r²SCAN+rVV10 run on amorphous TiO2, reaction Ti-O + H2 → Ti-H + H-O of one molecule with one Ti-O bond, at one 2.22 Å bond picked as typical, with the attacked Ti bonded to 6 O, and the leaving O to 4 Ti at angles of 101°, 109° and 141° to the bond, in the product (remark: a learned potential made the glass; other bonds change too; reducing the cations instead may be far more favourable) finished: Bader charge of the attacked Ti = 2.21 e, Bader charge of the leaving O = -1.27 e, Bader charge of the molecule's attacking H = -0.50 e, Bader charge of the transferred H = 0.61 e
r²SCAN+rVV10 run on TiSi2O6 in the amorphous state, reaction Ti-O + H2O → Ti-OH + H-O of one molecule with one Ti-O bond, at one 1.79 Å bond picked as typical, with the attacked Ti bonded to 4 O, and the leaving O to 1 Si and 1 Ti at an angle of 165° to the bond, with the molecule beside it, before it reacts (remark: a learned potential made the glass; other bonds change too) finished: Bader charge of the attacked Ti = 2.33 e, Bader charge of the leaving O = -1.41 e, Bader charge of the molecule's O = -1.31 e, Bader charge of the transferred H = 0.66 e
r²SCAN+rVV10 run on SrTiO3 in the amorphous state, reaction Ti-O + H2O → Ti-OH + H-O of one molecule with one Ti-O bond, at one 1.8 Å bond picked for a low transition state, with the attacked Ti bonded to 5 O, and the leaving O to 1 Ti and 3 Sr at angles of 100°, 100° and 106° to the bond, before the molecule comes (remark: a learned potential made the glass) finished: Bader charge of the attacked Ti = 2.22 e, Bader charge of the leaving O = -1.27 e